First-principles data

orthorhombic BiPb2TaO6 (space group Pmm2)
functional: r2SCAN meta-GGA
remark: doubtful
directionally averaged hole effective mass (harmonic mean): 1.526 m_0

rhombohedral HgB2TiO6 (space group R-3)
functional: MACE-MPA-0 (machine-learned potential)
Hill shear modulus: 29.31 GPa
modulus of elasticity (Hill average): 80.87 GPa
stiffness matrix element C11: 242.1 GPa
stiffness matrix element C12: 102.3 GPa
stiffness matrix element C13: 66.58 GPa
stiffness matrix element C33: 124.3 GPa

wurtzite CdS (space group P63mc)
functional: HSE06 hybrid DFT
calculated band-gap energy: 2.15 eV
lab value: band gap 2.42 eV (bulk)

rhombohedral KO3I
functional: DFT (PBEsol)
calculated band-gap energy: 2.11 eV
lab value: KO3I (P1): optical gap 4.02 eV (single crystal, 298 K, optical absorption edge)

C40 TaGe2, uniaxially strained by +1.5% along [0001]
functional: DFT (PBEsol)
average strain perpendicular to the loading direction: -0.274 %

orthorhombic GeF2 (space group P2_12_12_1), uniaxially strained by +3% along [001]
functional: rev-vdW-DF2
directionally averaged hole effective mass (harmonic mean): 2.442 m_0
strain energy: 0.643 meV/atom
tension-positive uniaxial stress: 0.816 GPa

hexagonal GaN (space group P-6m2)
functional: GW (G0W0 from PBEsol)
calculated smallest direct gap: 2.909 eV
lab value: GaN (hexagonal, P63mc): band gap 3.5 eV (0 K)

tetragonal CdCrF4 (space group I4/mcm), +1.5% [110]/[001] shear strain
functional: LDA+U
maximum atom-resolved spin moment: 3.764 Bohr magnetons

tetragonal WCoAl2 (space group P4/mmm)
functional: DFT (PBEsol)
formation energy: -0.25 eV/atom

monoclinic ordered GeS0.5Se1.5 (space group C2), +2% isotropic strain within the (100) plane
functional: DFT (PBE)
cell volume per atom: 29.2 Å³ per atom

monoclinic ordered Hf0.5Ti0.5WO4 (space group P2/m), +2.4% isotropic strain within the (001) plane
functional: r2SCAN meta-GGA
longest center-to-vertex distance in the W coordination polyhedron: 2.056 angstrom
strain component in the direction normal to (001): -3.255 %

alpha-Si3N4 (space group P31c), +1% isotropic strain within the (0001) plane
functional: GFN1-xTB (tight binding)
strain energy: 2.473 meV/atom
average in-plane normal stress (+ tensile, − compressive): 3.490 GPa

SnWO5 (space group I4mm)
functional: DFT (PBE)
formation energy: -1.72 eV/atom

monoclinic ordered Mg0.25Cd0.25Zn0.5O (space group Pm)
functional: HSE06 hybrid DFT
calculated band-gap energy: 2.41 eV

cubic ordered Mg0.5Zn0.5Al2O4 (space group F-43m)
functional: DFT (PBE)
CBM effective mass: 0.35 m_0

orthorhombic GaAl2AsSb2 (space group Imm2), at 6 GPa
functional: MACE-MPA-0 (machine-learned potential)
lowest zone-center optical phonon frequency (negative if imaginary): 63.39 cm^-1